Computed values

Calculations on Sr2HfZrO6 (P21/c) with r2SCAN yield a density ρ of 6.52 g/cc, an energy above the lowest-energy combination of other phases of 0 meV per atom and a cohesive energy of 6.89 eV per atom.